crystal	space group	case	functional	Debye characteristic temperature from elastic data [K]	measured
molybdenum diphosphide	#205	-	MACE-MPA-0 (machine-learned potential)	206.8	-
CdNi2	#62	-	MACE-MPA-0 (machine-learned potential)	314.7	-
Hf2ZrTaW4Si4	#38	-	r2SCAN	397.3	-
NaAlTe2	#164	-	r2SCAN	240.3	-
CuCoSnSe4	#74	fixed CuCoSnS4 cell	PBEsol	259.3	-
ordered Sc0.8Ga0.2N	#119	-	r2SCAN	509.2	-
ZnTiGa2	#123	-	WC	446.0	-
PbTiTeO6	#188	-	PBEsol	336.5	-
AlTaNi2	P4/mmm	-	r2SCAN	404.5	AlTaNi2 (Heusler, Fm-3m): Debye temperature = 299 K
Hf3Rh	#63	-	HSE06	202.2	-
ordered Ba0.5Sr0.5Zn	#160	-	PBEsol	137.9	-
Mo4Ru5Ag	#12	-	PBEsol	463.5	-
ScInGaAlS6	R3	-	r2SCAN	358.7	-
Zr2TaVGe2	Immm	-	PBEsol	389.2	-
CoRh6Pd	#123	-	PET-OMat-S (machine-learned potential)	425.6	-
LaYAl2	#38	-	PET-OMat-S (machine-learned potential)	282.3	-